[r2SCAN meta-GGA] Sc2PtSn (P21/m): plasma frequency = 1.41 eV, Fermi velocity vF (rms) = 2.85 ×10⁵ m/s, electrical resistivity times electron MFP = 75.1 ×10⁻¹⁶ Ω m², minimum plasma frequency = 1.23 eV, maximum plasma energy ħω_p = 1.62 eV, ρλ product along the best axis = 63.1 ×10⁻¹⁶ Ω m²
[r2SCAN meta-GGA] ScPdAg (Cmcm, No. 63): plasma frequency = 3.61 eV, Fermi velocity vF (rms) = 4.41 ×10⁵ m/s, electrical resistivity times electron MFP = 18.5 ×10⁻¹⁶ Ω m², minimum plasma frequency = 3.07 eV, maximum plasma energy ħω_p = 3.93 eV, ρλ product along the best axis = 15.7 ×10⁻¹⁶ Ω m²
[r2SCAN meta-GGA] SrCu2GaSi (Imm2, No. 44): plasma frequency = 5.10 eV, Fermi velocity vF (rms) = 7.04 ×10⁵ m/s, electrical resistivity times electron MFP = 14.5 ×10⁻¹⁶ Ω m², minimum plasma frequency = 4.51 eV, maximum plasma energy ħω_p = 5.66 eV, ρλ product along the best axis = 13.8 ×10⁻¹⁶ Ω m²
[r2SCAN meta-GGA] Ti2CoRh (P4/mmm): plasma frequency = 3.50 eV, Fermi velocity vF (rms) = 3.19 ×10⁵ m/s, electrical resistivity times electron MFP = 13.8 ×10⁻¹⁶ Ω m², minimum plasma frequency = 2.44 eV, maximum plasma energy ħω_p = 3.93 eV, ρλ product along the best axis = 11.1 ×10⁻¹⁶ Ω m²
[r2SCAN meta-GGA] BaRhSi2 (Cmcm): plasma frequency = 4.10 eV, Fermi velocity vF (rms) = 6.27 ×10⁵ m/s, electrical resistivity times electron MFP = 19.5 ×10⁻¹⁶ Ω m², minimum plasma frequency = 2.52 eV, maximum plasma energy ħω_p = 5.34 eV, ρλ product along the best axis = 12.1 ×10⁻¹⁶ Ω m²
[r2SCAN+rVV10] K3AgTe4 (Immm): plasma frequency = 4.16 eV, Fermi velocity vF (rms) = 9.36 ×10⁵ m/s, electrical resistivity times electron MFP = 30.8 ×10⁻¹⁶ Ω m², minimum plasma frequency = 0.25 eV, maximum plasma energy ħω_p = 7.17 eV, ρλ product along the best axis = 10.6 ×10⁻¹⁶ Ω m²
[r2SCAN meta-GGA] ScMgPd14 (P4/mmm, No. 123): plasma frequency = 4.39 eV, Fermi velocity vF (rms) = 3.43 ×10⁵ m/s, electrical resistivity times electron MFP = 10.5 ×10⁻¹⁶ Ω m², minimum plasma frequency = 3.80 eV, maximum plasma energy ħω_p = 4.66 eV, ρλ product along the best axis = 9.64 ×10⁻¹⁶ Ω m²
[r2SCAN meta-GGA] Mg8Rh2Cu (C2/m): plasma frequency = 5.02 eV, Fermi velocity vF (rms) = 7.22 ×10⁵ m/s, electrical resistivity times electron MFP = 14.8 ×10⁻¹⁶ Ω m², minimum plasma frequency = 4.87 eV, maximum plasma energy ħω_p = 5.19 eV, ρλ product along the best axis = 14.0 ×10⁻¹⁶ Ω m²
[r2SCAN+rVV10] TiSiTe (P4/nmm, No. 129): plasma frequency = 3.26 eV, Fermi velocity vF (rms) = 5.38 ×10⁵ m/s, electrical resistivity times electron MFP = 26.0 ×10⁻¹⁶ Ω m², minimum plasma frequency = 1.22 eV, maximum plasma energy ħω_p = 3.90 eV, ρλ product along the best axis = 18.6 ×10⁻¹⁶ Ω m²
[r2SCAN meta-GGA] Y3Co2Al5 (P4/mbm): plasma frequency = 1.77 eV, Fermi velocity vF (rms) = 1.86 ×10⁵ m/s, electrical resistivity times electron MFP = 33.6 ×10⁻¹⁶ Ω m², minimum plasma frequency = 1.39 eV, maximum plasma energy ħω_p = 2.35 eV, ρλ product along the best axis = 22.0 ×10⁻¹⁶ Ω m²
[r2SCAN meta-GGA] Ca2Cu6As5 (I4/mmm): plasma frequency = 3.28 eV, Fermi velocity vF (rms) = 5.73 ×10⁵ m/s, electrical resistivity times electron MFP = 27.7 ×10⁻¹⁶ Ω m², minimum plasma frequency = 2.99 eV, maximum plasma energy ħω_p = 3.41 eV, ρλ product along the best axis = 26.2 ×10⁻¹⁶ Ω m²
[r2SCAN meta-GGA] Pd3InAl (P2_1/m, No. 11): plasma frequency = 5.28 eV, Fermi velocity vF (rms) = 7.69 ×10⁵ m/s, electrical resistivity times electron MFP = 14.5 ×10⁻¹⁶ Ω m², minimum plasma frequency = 4.52 eV, maximum plasma energy ħω_p = 6.20 eV, ρλ product along the best axis = 10.8 ×10⁻¹⁶ Ω m²
[r2SCAN meta-GGA] ordered Mg0.25Zn0.75Ag (P4/mmm, No. 123): plasma frequency = 8.46 eV, Fermi velocity vF (rms) = 13.4 ×10⁵ m/s, electrical resistivity times electron MFP = 9.46 ×10⁻¹⁶ Ω m², minimum plasma frequency = 8.25 eV, maximum plasma energy ħω_p = 8.56 eV, ρλ product along the best axis = 9.23 ×10⁻¹⁶ Ω m²
[r2SCAN meta-GGA] TlCuCr4Se8 (F-43m, No. 216): plasma frequency = 0.59 eV, Fermi velocity vF (rms) = 1.97 ×10⁵ m/s, electrical resistivity times electron MFP = 415 ×10⁻¹⁶ Ω m², transport spin polarization = -72 %
[r2SCAN meta-GGA] Mn2WGe (I4/mmm): plasma frequency = 3.26 eV, Fermi velocity vF (rms) = 3.61 ×10⁵ m/s, electrical resistivity times electron MFP = 17.3 ×10⁻¹⁶ Ω m², minimum plasma frequency = 3.15 eV, maximum plasma energy ħω_p = 3.48 eV, ρλ product along the best axis = 15.1 ×10⁻¹⁶ Ω m²
[r2SCAN meta-GGA] YTa2N4 (Cmcm, No. 63): plasma frequency = 2.83 eV, Fermi velocity vF (rms) = 4.59 ×10⁵ m/s, electrical resistivity times electron MFP = 34.2 ×10⁻¹⁶ Ω m², minimum plasma frequency = 1.40 eV, maximum plasma energy ħω_p = 4.41 eV, ρλ product along the best axis = 16.4 ×10⁻¹⁶ Ω m²
[r2SCAN meta-GGA] ZrIr3Al2 (P4/mmm, No. 123): plasma frequency = 5.86 eV, Fermi velocity vF (rms) = 8.61 ×10⁵ m/s, electrical resistivity times electron MFP = 13.3 ×10⁻¹⁶ Ω m², minimum plasma frequency = 5.84 eV, maximum plasma energy ħω_p = 5.90 eV, ρλ product along the best axis = 12.9 ×10⁻¹⁶ Ω m²
[r2SCAN meta-GGA] Y3MgPd2CuAl2 (Amm2): plasma frequency = 4.05 eV, Fermi velocity vF (rms) = 4.59 ×10⁵ m/s, electrical resistivity times electron MFP = 14.7 ×10⁻¹⁶ Ω m², minimum plasma frequency = 3.15 eV, maximum plasma energy ħω_p = 5.32 eV, ρλ product along the best axis = 9.10 ×10⁻¹⁶ Ω m²
[r2SCAN meta-GGA] La3Zn8In3 (Immm, No. 71): plasma frequency = 3.46 eV, Fermi velocity vF (rms) = 4.83 ×10⁵ m/s, electrical resistivity times electron MFP = 21.1 ×10⁻¹⁶ Ω m², minimum plasma frequency = 2.45 eV, maximum plasma energy ħω_p = 3.89 eV, ρλ product along the best axis = 15.4 ×10⁻¹⁶ Ω m²
[r2SCAN meta-GGA] L10 Ni2FeGa (I4/mmm, No. 139): plasma frequency = 6.52 eV, Fermi velocity vF (rms) = 3.81 ×10⁵ m/s, electrical resistivity times electron MFP = 8.23 ×10⁻¹⁶ Ω m², minimum plasma frequency = 6.42 eV, maximum plasma energy ħω_p = 6.72 eV, ρλ product along the best axis = 7.96 ×10⁻¹⁶ Ω m²
[r2SCAN meta-GGA] LaYZn2Ge2 (P6_3/mmc, No. 194): plasma frequency = 2.29 eV, Fermi velocity vF (rms) = 3.25 ×10⁵ m/s, electrical resistivity times electron MFP = 33.5 ×10⁻¹⁶ Ω m², minimum plasma frequency = 1.84 eV, maximum plasma energy ħω_p = 2.49 eV, ρλ product along the best axis = 28.1 ×10⁻¹⁶ Ω m²
[r2SCAN meta-GGA] Mg2Ni3P (R-3m): plasma frequency = 5.00 eV, Fermi velocity vF (rms) = 4.87 ×10⁵ m/s, electrical resistivity times electron MFP = 10.5 ×10⁻¹⁶ Ω m², minimum plasma frequency = 3.67 eV, maximum plasma energy ħω_p = 6.93 eV, ρλ product along the best axis = 6.03 ×10⁻¹⁶ Ω m²
[r2SCAN meta-GGA] Zr3Ti3NiSb2 (P-62m, No. 189): plasma frequency = 1.35 eV, Fermi velocity vF (rms) = 1.58 ×10⁵ m/s, electrical resistivity times electron MFP = 50.0 ×10⁻¹⁶ Ω m², minimum plasma frequency = 1.17 eV, maximum plasma energy ħω_p = 1.65 eV, ρλ product along the best axis = 29.7 ×10⁻¹⁶ Ω m²
[r2SCAN meta-GGA] Sc3BiPO (P2_1/m, No. 11): plasma frequency = 2.05 eV, Fermi velocity vF (rms) = 2.76 ×10⁵ m/s, electrical resistivity times electron MFP = 35.0 ×10⁻¹⁶ Ω m², minimum plasma frequency = 1.42 eV, maximum plasma energy ħω_p = 2.53 eV, ρλ product along the best axis = 24.0 ×10⁻¹⁶ Ω m²